LAK on r2SCAN geometries gives an O atom (bonded to 2 In, 1 Ga and 1 Zn at 1.87 to 2.38 Å) in amorphous InGaZnO4 (defect-free, quenched sample 3) (remark: such values missed their lab check; a learned potential made the glass; the sign means little, as η is near 1) a ¹⁷O C_Q of -3.58 MHz.